Computed values

Task: estimate the PBEsol result for SrCuInSe₃ (P2₁/m).
Answer: bulk modulus K 48 GPa

Task: estimate the r2SCAN result for Mn₇PdN₂ (P4/mmm).
Answer: lattice parameter a 3.989 Å and lattice parameter c 8.005 Å

Q: What does r2SCAN+SOC give for SrHfPt(100) surface (P4/nmm) (7.0-Å-thick slab) (remark: doubtful: it includes the strain energy of another functional's geometry)?
A: The surface energy per unit area is 1.22 J/m^2.

Task: estimate the SevenNet-l3i5 (machine-learned potential) result for Ba₂PdSe(112̄0) surface (R3̄m) (9.1-Å-thick slab).
Answer: surface energy per unit area 0.44 J/m^2

Q: What does r2SCAN give for Ca₃Au₉Sn₂(010) surface (C2/m) (10.4-Å-thick slab)?
A: The average nearest-neighbor distance is 2.823 Å, the separation of the film's two opposite outermost atomic planes is 9.241 Å and the minimum interatomic distance is 2.677 Å.

Task: estimate the optB88-vdW result for SrCo₂Ga₂(100) surface (P4/nmm) (8.3-Å-thick slab).
Answer: magnetic moment 0.16 μB/atom

Task: estimate the r2SCAN result for oxygen incorporated on the nitrogen sublattice (O_N) (site 2 of 2) in TaCrN (P31m) (1 of 9 replaced).
Answer: substitutional energy -0.38 eV

Q: What does HSE06 give for the (100) surface of LaRhPdGa2 (P4/nmm) (6.5 Å film)?
A: The calculated E_gap is 0.00 eV.

Task: estimate the r2SCAN result for the (11-20) surface of SnGe4Se2Te3 (R3m) (6.2 Å film) (remark: doubtful: the cell's symmetry or starting geometry may have kept it from a lower structure).
Answer: electron affinity (EA) 4.26 eV

Q: What does r2SCAN give for yttrium incorporated on the scandium sublattice (Y_Sc) in Ba₃Sc₂ZrO₉ (P3̄m1) (1 of 4 replaced)?
A: The substitutional energy is 0.62 eV.

Task: estimate the SCAN+rVV10 result for Ti₅Sb(010) surface (Cmmm) (13.0-Å-thick slab).
Answer: work function 4.53 eV

Task: estimate the r2SCAN+D3(BJ) result for a sheet of Au2BrI (P42cm) (2 layers).
Answer: average nearest-neighbor distance 2.524 Å, thickness between the outermost atoms 10.82 Å and avg. interlayer spacing 6.674 Å